Ni₂PtSi (I4̄m2, #119) (using the PtNi₂Ga cell parameters) was studied in r²SCAN, where its mean distance to the nearest neighbour equals 2.580 Å and its mean distance from the Si site to its 12 nearest neighbours equals 2.606 Å.
Sn₂NbTiAs₂ (P4mm, #99) (+4.5% (001) biaxial strain, out-of-plane dimension fixed) was studied in r²SCAN, where its mean distance to the nearest neighbour equals 2.735 Å, its shortest distance from Nb to its first shell of neighbours equals 2.717 Å and its longest distance from Nb to its first shell of neighbours equals 3.029 Å.
magnesium acetylide (P4₂/mnm, #136) (+1.6% (001) biaxial strain, out-of-plane dimension fixed) was studied in HSE, where its mean distance to the nearest neighbour equals 1.564 Å, its shortest distance from Mg to its first shell of neighbours equals 2.196 Å and its longest distance from Mg to its first shell of neighbours equals 2.196 Å.
Within r²SCAN, MgY2 (I4/mmm) (on the lattice of MgLa2) is found to have a mean distance to the nearest neighbour of 3.415 Å and a mean distance from the Y site to its 14 nearest neighbours of 3.760 Å.
Within r²SCAN, a 2D sheet of MoNbS₄ (under an in-plane biaxial strain of +2%) is found to have a mean distance to the nearest neighbour of 2.440 Å, a height between the outermost atoms of 3.063 Å, a shortest distance from S to its first shell of neighbours of 2.431 Å and a longest distance from S to its first shell of neighbours of 2.495 Å.
Within GGA-PBEsol, AuAg4CuSn4 (Pm) (+2% biaxial strain in the (001) plane, other dimensions held) is found to have a mean distance to the nearest neighbour of 2.795 Å, a shortest distance from Au to its first shell of neighbours of 2.772 Å and a longest distance from Au to its first shell of neighbours of 3.182 Å.
Within r²SCAN+rVV10, molybdenum diselenide (C2/m, #12) (+2.25% (100) biaxial strain, out-of-plane dimension fixed) is found to have a mean distance to the nearest neighbour of 2.550 Å, a shortest distance from Mo to its first shell of neighbours of 2.512 Å and a longest distance from Mo to its first shell of neighbours of 2.851 Å.
Within r²SCAN, Hg₄SSe₂Te (P2/m, #10) (using the Pb₄SSe₂Te cell parameters) is found to have a mean distance to the nearest neighbour of 3.065 Å and a mean distance from the Hg site to its 6 nearest neighbours of 3.113 Å.
Within r²SCAN, Ru₂LaGeSi (I4mm, #107) (+2.25% (001) biaxial strain, out-of-plane dimension fixed) is found to have a mean distance to the nearest neighbour of 2.592 Å, a shortest distance from Ru to its first shell of neighbours of 2.398 Å and a longest distance from Ru to its first shell of neighbours of 2.474 Å.
MoRb₂OCl₅ (I4mm, #107) (using the K₂MoOCl₅ cell parameters) was studied in HSE, where its mean distance to the nearest neighbour equals 2.484 Å and its mean distance from the Rb site to its 12 nearest neighbours equals 3.509 Å.
Within HSE, TiMn₂ZnO₆ (R3, #146) (+1.5% (0001) biaxial strain, out-of-plane dimension fixed) is found to have a mean distance to the nearest neighbour of 1.931 Å, a shortest distance from Mn to its first shell of neighbours of 1.899 Å and a longest distance from Mn to its first shell of neighbours of 2.301 Å.
ZrNbSi2Bi2 (P4mm) (+2.4% uniaxial strain along [001], other dimensions held) was studied in r²SCAN, where its mean distance to the nearest neighbour equals 2.805 Å, its shortest distance from Si to its first shell of neighbours equals 2.665 Å and its longest distance from Si to its first shell of neighbours equals 2.830 Å.